DFT results

With r2SCAN+rVV10, we obtain for H/c-TaN(100) (cubic phase) with 7.8 H atoms nm⁻² adsorbed on the originally clean surface (periodic surface cell, 0.77 nm² in area) (remark: a rebuilt layer, which a real surface needn't reach; r2SCAN+rVV10's magnetism here may be an artefact; the starting surface has a lower form) a work function of 3.51 eV and a shift in work function (ΔΦ) caused by the surface modification of 0.38 eV.

With HSE06 hybrid DFT, we obtain for Hf on Si's site next to interstitial Na in α-quartz SiO2 in P3221 (net spin 0 μB at charge +1 and 1 μB at charge 0) (remark: one charge is never the lowest (negative U)) a ΔQ (+1/0) of 4.47 amu^½ Å and a ΔR_max between charge states +1 and 0 of 0.39 Å.

With DD-r2SCAN + one-dimensional multiphonon theory with HSE06 coupling, we obtain for Re on the Ti site in rutile titania in P4₂/mnm, #136 (net spin moment: 2 μB for charge +1, 3 μB for charge 0, metastable defect configuration for charge +1) (remark: the carrier changes its orbital on the way; depends on the cell's size; the host also self-traps holes; from an extrapolated curve; such values missed their lab check badly, and real capture can be far faster) a hole capture cross section by direct multiphonon emission at room temperature for the defect in charge state 0 of 2e-21 cm².

With r2SCAN on HSE06 geometries, we obtain for a pair made of N on the O site and N on the O site in HfZrO₄ (hafnium zirconate) in Pc, #7 (polar orthorhombic phase, Hf and Zr in alternate (001) planes, charge -1, spin 1/2, on the O site with 2 Hf and 1 Zr at a mean 2.11 Å and the O site with 2 Hf and 2 Zr at a mean 2.19 Å, about C1 symmetry, nucleus: N with 2 Zr at 2.09 to 2.20 Å and 2 Hf at 2.11 to 2.18 Å, part of the defect, 2.84 Å from the atom with the most spin) (remark: this charge is never the stable one) a ¹⁴N nuclear quadrupole coupling constant of -1.03 MHz and an atomic spin population (Voronoi partitioning) of 0.073 electrons.

With rev-vdW-DF2, we obtain for surface decomposition of CH₂C(O)CHC* to CH₂CCHC* + O* on the Al termination of Ni₂Al₃(101̄1) (remark: this method missed its lab check) an activation energy from the adsorbed reactant of 1.35 eV.

Calculations on the band of the bend of CH bonded to two C and Ta (mixed with the C-C stretch of CH bonded to two C and Ta; bend of CH bonded to two C and two Ta; the higher in wavenumber of 2 such; one mode per cell) at the reacting site after the step RuCp2 → Ru(C5H5)* + C5H5* on bare (110)-oriented Ta (computational cell 1.2 nm² in area) with DFT (PBEsol) (remark: such values missed their lab check in r2SCAN+rVV10; the product may have lower forms) yield a harmonic normal-mode frequency of 1269 cm-1.

Calculations on a Zn atom (bonded to 4 O; 3.77 Å from the defect) at interstitial H (charge +1; as a hydroxyl; nearest metals Zn at 2.3 Å, Ga at 2.5 Å, Ga at 2.6 Å, In at 2.6 Å and In at 2.9 Å) in a-InGaZnO (In:Ga:Zn = 2:1:3) with r2SCAN meta-GGA (remark: such values missed their lab check; a learned potential made the glass) yield a ⁶⁷Zn C_Q of 20.9 MHz and an asymmetry parameter η of the electric field gradient tensor of 0.16.

Calculations on vacancy-assisted Li migration in hexagonal Ti (titanium) in P6₃/mmc, #194 (substitutional on the Ti site, paired with V_Ti) with optB86b-vdW on r2SCAN geometries (remark: the same calculation in r2SCAN missed its lab check on differences between solutes; a structure wasn't relaxed in its final electronic state) yield a Q with thermal equilibrium vacancies of 2.58 eV and an activation energy for diffusion with a frozen-in vacancy concentration of 0.40 eV.

Calculations on N on C's site next to Si on C's site in 4H-SiC in P63mc (4H polytype, charge 0, spin 1/2, on the hexagonal site of C and the quasi-cubic site of C, about Cs symmetry, nucleus: N with 4 Si at 1.88 to 1.91 Å, part of the defect, 1.91 Å from the atom with the most spin) with PBEsol on HSE06 geometries (remark: this charge is never the stable one) yield an isotropic ¹⁴N hfcc of 78.0 MHz, a dipolar hyperfine coupling T of ¹⁴N (A∥ = A_iso + 2T) of 0.63 MHz, a ¹⁴N nuclear quadrupole coupling constant of -0.82 MHz and an atomic spin population (Voronoi partitioning) of 0.053 electrons.

With optB86b-vdW on r2SCAN geometries, we obtain for vacancy-assisted Sb migration in cubic Nb (niobium metal) in Im3̄m, #229 (substitutional on the Nb site, paired with V_Nb) (remark: the same calculation in r2SCAN missed its lab check on differences between solutes) a Q with thermal equilibrium vacancies of 3.18 eV and an activation energy for diffusion with a frozen-in vacancy concentration of 0.38 eV.

Calculations on oxygen interstitial close to the amorphous HfO₂/amorphous InGaZn₄O₇ interface (within amorphous InGaZn₄O₇, 4.0 Å off interface 2, attached to 1 O in charge state q = +2, to 4 Zn in charge state q = -2) with HSE06 hybrid DFT (remark: one site in one model; a metastable level; the glass itself may hold the carrier; this method missed its lab check) yield an E(0/-1) − E_V, with E_V of amorphous InGaZn₄O₇ of 2.14 eV, an E_CBM(a-InGaZn₄O₇) − ε(0/-1) of 0.34 eV, an E(0/-1) − E_V, with E_V of amorphous HfO₂ of 2.17 eV and an E_CBM(a-HfO₂) − ε(0/-1) of 3.39 eV.

With r2SCAN+rVV10, we obtain for a top Al atom (originally bonded to 3 F and 3 O) carrying 1 C2H5 (the surface has 1 F fewer) on surface-fluorinated α-Al₂O₃(0001), 10.2 F nm⁻² (with surface reconstruction, 1.37 nm² surface cell) (remark: a state may be metastable; the surface has many rebuilt forms, and lower ones may exist) an outward displacement of the Al atom of 0.13 Å.

Calculations on an O atom (bonded to 2 Ga and 1 Zn; 2.69 Å from the defect) at an O vacancy holding one H (charge -1; as H on metal; the missing O was bonded to 2 In and 1 Ga; nearest metals In at 1.6 Å, Ga at 2.4 Å, In at 2.4 Å, Ga at 2.8 Å and Zn at 3.1 Å) in amorphous In-Ga-Zn oxide (In:Ga:Zn = 2:3:1) with r2SCAN meta-GGA (remark: not checked against measurements; a learned potential made the glass; metals trap two of the electrons, and in HSE06 such forms are almost never as stable as charge +1; without the cell's charged background, about 0.2 eV higher per unit of positive charge; with the core hole its sign may differ) yield an initial-state O 1s core-level binding energy shift relative to the O average in the defect-free film of -0.05 eV and a defect-induced initial-state shift in the O 1s binding energy of the same atom of -0.09 eV.

With DD-RSH-CAM + a hydrogenic model with r2SCAN's band mass, we obtain for Bi at a substitutional site in tellurium-I (remark: an unsure finite-size correction; spin-orbit coupling matters here, and is left out; this method missed its lab check) a trap level E_t − E_v (-1/0) of 0.00 eV and a trap depth E_c − E_t (-1/0) of 0.41 eV.

With r2SCAN+rVV10, we obtain for layered hexagonal AlN alloyed with Ga and Y (16.7% and 16.7% of the cation sublattice, respectively), flat layers imposed (cell and ions relaxed to zero stress, single Al₃₂Ga₈Y₈N₄₈ SQS cell) (remark: not checked against measurements) a ΔE relative to wurtzite of 261.8 meV per formula unit.

With DD-RSH-CAM, we obtain for F on the Te site in 2H-molybdenum(IV) telluride (remark: this method missed its lab check) a trap level E_t − E_v (0/+1) of 0.44 eV and a trap depth E_c − E_t (0/+1) of 0.70 eV.

Calculations on intergranular diffusion of S along the Σ9 (114)[11̄0] symmetric tilt boundary in bcc Mo with DFT (PBEsol) (remark: the same calculation in r2SCAN missed its lab check) yield an E_m of the S–vacancy complex on Mo sites, ∥ [11̄0] of 1.09 eV, an E_m of the S–vacancy complex on Mo sites, ∥ [221̄] of 2.01 eV and a S interstitial(cy) migration barrier along [11̄0] of 1.28 eV.

With PBEsol on HSE06 geometries, we obtain for a pair made of Fe on the Ga site and a Be interstitial in hexagonal gallium(III) nitride (charge +1, spin 2, about Cs symmetry, nucleus: N with 1 Be at 1.65 Å, 3 Ga at 1.98 to 2.03 Å and 1 Fe at 2.19 Å, 2.19 Å from the atom with the most spin, mean of 2 alike) (remark: the sign means little, as η is near 1) a ¹⁴N nuclear quadrupole coupling constant of -0.67 MHz.

Calculations on a surface Hf atom (bonded to 6 O, and to Cl of the adsorbate; 1.1 Å below the adsorbate-free surface's top heavy atom; one of 2 alike) beside intact adsorbed AlCl3 on bare (001) surface of monoclinic HfO₂ (adsorbate coverage of 0.95 per nm²) with r2SCAN ΔSCF on r2SCAN+rVV10 geometries (remark: its lab check passed, but had no case like this; the surface is metastable, as it has a lower form; its calibration, in a metal, may not carry over; at best metastable, as a reacted form is lower; less sure for a transition metal in a compound) yield a Hf 4f7/2 binding energy (referenced to the vacuum level of the adsorbate-free surface, calibrated to one measured line) of 22.34 eV.

Calculations on a pair made of Mg at a substitutional site and a H interstitial in cubic C (carbon) in Fd3̄m, #227 (charge 0, spin 1/2, about Cs symmetry, nucleus: H with 1 C at 1.04 Å and 1 Mg at 1.56 Å, part of the defect, 2.41 Å from the atom with the most spin) with PBEsol on HSE06 geometries yield an isotropic hyperfine constant a of the ¹H nucleus of -1.50 MHz, an electron–nuclear dipolar coupling A_dip of ¹H (A∥ = A_iso + 2A_dip) of -3.14 MHz and an atomic spin population (Voronoi partitioning) of 0.014 electrons.

Calculations on an isolated pair of neutral Ta and Hg atoms (lowest electronic state found) with scalar-relativistic r2SCAN yield an ε_HOMO(R = 2.8 Å) of -4.28 eV.

With r2SCAN with HSE06 band edges, we obtain for Rh on the Ba site in tetragonal barium titanium oxide (remark: the perfect host is probably unstable at 0 K; less sure for a partly filled d or f shell; the host's gap is unsure) a trap level E_t − E_v (-1/0) of 2.46 eV and a trap depth E_c − E_t (-1/0) of 0.85 eV.

With rev-vdW-DF2, we obtain for the band of the antisymmetric As-H stretch of AsH2 bonded to Si (one mode per cell) at the reacting site after the step AsH3(g) → AsH2* + H* (at the two atoms of one dimer (bare Si and bare Si)) on clean Si₀.₂₅Ge₀.₇₅(001)-(2×1) surface (computational cell 2.5 nm² in area) (remark: not checked against measurements; the product may have lower forms) an I_IR per cell (E ⊥ surface) of 3.5 km/mol.

Calculations on a lone Ti adatom on bare wurtzite ZnO(101̄0) with rev-vdW-DF2 (remark: the same calculation in r2SCAN+rVV10 missed its lab check on metal adatoms; a lower site may have been missed; the adatom is metastable, as it's lower once it enters or rearranges the surface) yield a ΔE_ads from the free atom (negative = exothermic) of -4.940 eV.

With optB86b-vdW, we obtain for a bilayer of GaSe-type GaInS2 (S-In-Ga-S from the bottom) on GaSe in AbbA CaaC stacking (stacking sequence read from the bottom up, capital letters denote anions, lattice-matched by strain) (remark: not checked against measurements; sensitive to the choice of valence shells) a ΔE vs. AbbA BccB stacking of -1.74 meV per unit cell and an interlayer distance between facing atomic planes of 3.095 Å.

Calculations on Rh(acac)(CO)₂* = Rh(acac)(CO)* + CO* on B-covered Rh(211), 11.2 B per nm² (1.78 nm² cell, acac: acetylacetonate) with optB88-vdW//rev-vdW-DF2 (remark: the same calculation in rev-vdW-DF2 missed its lab check on clean surfaces' barriers; the surface itself rearranges) yield an activation energy from the adsorbed reactant of 0.17 eV and a transition-state energy referenced to the vapour-phase reactant of -3.19 eV.

With harmonic transition-state theory on r2SCAN+rVV10//rev-vdW-DF2, we obtain for the dissociation of adsorbed CHCHC into adsorbed CHC and CH on the Ru/Si-terminated (110) surface of CsCl-structured RuSi bearing 14.4 Si atoms per nm² (slab area 0.97 × 10⁻¹⁴ cm² per cell) (remark: the same calculation in rev-vdW-DF2 missed its lab check on clean surfaces' barriers; the surface itself rearranges; an adsorbed state may be short-lived; the barrier may be far too high, as the path may not begin at the reactant's lowest pose; the products may have a lower form, or attract) a log10 k_b (s⁻¹ per site, unit coverages) at 300 °C of -4.7.

With harmonic transition-state theory on rev-vdW-DF2, we obtain for the reaction SiCl₂CH₃* → CH₃* + SiCl₂* on Si/Ti-terminated C54-TiSi₂(131) (axes a < b < c) (remark: this method missed its lab check on barriers) a log10(k_1/s⁻¹), forward step, T = 200 °C of -5.5, a log10(k_1/s⁻¹), forward step, T = 300 °C of -2.3, a log10(k_1/s⁻¹), forward step, T = 400 °C of -0.1 and a log10 k_b (s⁻¹ per site, unit coverages) at 300 °C of -2.3.

Calculations on the ligand exchange Ta(N(CH₃)₂)5 + SiH₂Cl₂ → Ta(N(CH₃)₂)4Cl + SiH₂ClN(CH₃)₂ in the gas phase with PBE0-D3(BJ)//ωB97X-D3(BJ) (remark: not checked against measurements) yield a H(TS) − ΣH(isolated starting reactants) at 298 K for step 1 of 2 on the singlet path of 10.7 kJ/mol.

With LC-ωPBE + transition-state theory with a kT/h prefactor, we obtain for a Si dangling bond (backed by three Si, a model of the Pb1 centre) near the interface of SiO₂/Si(001) interface (model 2) (1.1 Å into the Si from interface 2, total charge 0, reaction: Si• + HF → Si-F + H) (remark: one path at one site in one model; the released atom ends up bonded, not free; an end point may not be fully relaxed; the products have a lower arrangement; not checked against measurements) a zero-point-corrected log10 of the reverse reaction rate in s⁻¹ at 125 °C of -6.6 and a zero-point-corrected log10 of the reverse reaction rate in s⁻¹ at 400 °C of 1.6.

Calculations on an O atom (bonded to 4 In at 2.13 to 2.25 Å) in a-InGaZnO (In:Ga:Zn = 3:1:1) (no defects, quench #8) with HSE06 on r2SCAN geometries (remark: such values missed their lab check; a learned potential made the glass; the sign means little, as η is near 1) yield a C_Q(¹⁷O) of 2.84 MHz.

With r2SCAN-D4//ωB97X-D3(BJ), we obtain for the gas-phase dissociation Mo(CO)4(py) → Mo(CO)3(py) + CO (py: pyridine) (remark: not checked against measurements) a BDE(0 K) of 1.68 eV.